Computed values

| compound | symmetry | system | theory | remark | ²⁵Mg quadrupolar coupling constant CQ [MHz] | spin density integrated over the atom's Voronoi cell [electrons] |
|---|---|---|---|---|---|---|
| MgO | Fm-3m | Li on Mg's site next to Na on Mg's site, charge -1, spin 1/2, about Cs symmetry, nucleus: Mg with 6 O at 2.03 to 2.14 Å, 2.03 Å from the atom with the most spin | DD-PBE0 on HSE06 geometries | HSE06, which gave the structure, may spread the hole too far | 1.84 | -0.003 |